Calculated properties

r2SCANh predicts that Mg15NiS16 [Im-3m] has a calculated Eg of 3.0 eV.

HSE predicts that GeAs4Te7 [P-3m1] has a calculated Eg of 0.5 eV.